* Y<sub>3</sub>PAs<sub>2</sub> (I4/mmm, No. 139): TPSS density of states within about 0.4 eV of the Fermi energy 0.115 states/eV per atom
* Co<sub>4</sub>NiAg (Amm2, No. 38): vdW-DF-cx density of states within about 0.4 eV of the Fermi energy 1.066 states/eV per atom, DOS spin polarization near E<sub>F</sub> -67.89 %, largest atomic spin magnetic moment 1.638 μ_B
* VW<sub>3</sub> (Immm, No. 71): OFR2 density of states within about 0.4 eV of the Fermi energy 0.463 states/eV per atom
* In<sub>2</sub>Al<sub>2</sub>N<sub>3</sub>As (P3m1, No. 156): DFT (PBEsol) density of states within about 0.4 eV of the Fermi energy 0.090 states/eV per atom
* FeNi2W (P4/mmm): optB86b-vdW+SOC density of states within about 0.4 eV of the Fermi energy 0.772 states/eV per atom
* A15 Mo<sub>3</sub>Ge: DFT (PBEsol) density of states within about 0.4 eV of the Fermi energy 0.503 states/eV per atom
* NbVC<sub>2</sub> (Pmmn, No. 59), superlattice with a 2 + 2 repeat: HSE06 hybrid DFT density of states within about 0.4 eV of the Fermi energy 0.354 states/eV per atom
* WIrCo<sub>2</sub> (Amm2, No. 38): TASK density of states within about 0.4 eV of the Fermi energy 0.635 states/eV per atom, DOS spin polarization near E<sub>F</sub> -22.07 %, largest atomic spin magnetic moment 1.357 μ_B
* Hf2Ti2In (Pmmm), 1 + 1 superlattice: rSCAN density of states within about 0.4 eV of the Fermi energy 1.092 states/eV per atom
* Na2NbCl2Br4 (C2/m): DFT (PBEsol) density of states within about 0.4 eV of the Fermi energy 0.774 states/eV per atom
* La<sub>2</sub>NiCuAs<sub>2</sub> (P-6m2, No. 187): OFR2 density of states within about 0.4 eV of the Fermi energy 0.613 states/eV per atom
* ScHfN<sub>2</sub> (P4/mmm, No. 123): AM05 density of states within about 0.4 eV of the Fermi energy 0.215 states/eV per atom